Calculated properties

Calculations on Pt₂Si₂Sb (P6₃/mmc) with DFT-r2SCAN yield a bulk elastic modulus of 142 GPa. Calculations on AgAsTeO6 (P-31c) with DFT-r2SCAN yield a bulk elastic modulus of 92 GPa. Calculations on C₂H₄O₂SeS (Pc) with r2SCAN+rVV10 yield a bulk elastic modulus of 16 GPa. Calculations on Ba₂Ge₂Te₅ (Pna2₁) with r2SCAN+rVV10 yield a bulk elastic modulus of 30 GPa. Calculations on Y2Mo3O12 (C2/c) with r2SCAN+U yield a bulk elastic modulus of 78 GPa. Calculations on As₂P₂S₇ (P2₁/c) with r2SCAN+rVV10 yield a bulk elastic modulus of 12 GPa. Calculations on Ga₃Ni₄Mn (P4/mmm) with DFT-r2SCAN yield a bulk elastic modulus of 169 GPa. With DFT-r2SCAN, we obtain for Ti₄N₅ (C2/m) a bulk elastic modulus of 246 GPa.